Simulation summary

Task: estimate the HSE result for a C atom occupying an O site (C_O) in melt-quenched amorphous SrTiO (atomic ratio Sr:Ti:O = 20:20:60) (mean value for the sites sampled) (remark: this method missed its lab check; a learned potential made the glass).
Answer: vertical level position in the gap measured from EV, charge change 0 to +1 2.15 eV, vertical charge transition level below the CBM, charge 0 to +1 2.65 eV, vertical level position in the gap measured from EV, charge change -1 to 0 1.74 eV, vertical charge transition level below the CBM, charge -1 to 0 3.06 eV, vertical level position in the gap measured from EV, charge change -1 to -2 4.50 eV and vertical charge transition level below the CBM, charge -1 to -2 0.31 eV

Q: What does r²SCAN with HSE06's shift give for melt-quenched amorphous BSiGeOx (B:Si:Ge = 69:22:9) (remark: a learned potential made the glass)?
A: The theoretical Tauc gap energy ET is 6.749 eV and the index of refraction at 633 nm is 1.473.